Simulation summary

RbKNaSb [P6₃mc] by HSE06 hybrid DFT → calculated bandgap energy 0.88 eV
WVSiGe3 [C2] by GGA-PBEsol → calculated bandgap energy 0.00 eV
K₂AuCuTe₂ [C2/m] by HSE06 hybrid DFT → calculated bandgap energy 2.10 eV
V₃GaO₈ [Cm], ferromagnetic (010) sheets with alternating magnetization by GAM → calculated bandgap energy 0.00 eV
MgRuIn [Amm2] by HISS → calculated bandgap energy 0.00 eV
Sb [Im-3m], at 2 GPa by HSEsol → calculated bandgap energy 0.00 eV; vs experiment: Sb (amorphous) at ambient pressure: band gap 0.1 eV
Co₃Pt₅ [Cmmm], without spin polarization by SOGGA11 → calculated bandgap energy 0.00 eV
Cu₄Zn₂SnGeSe₈ [C2], at a pressure of 1.5 GPa by vdW-DF2 → calculated bandgap energy 0.00 eV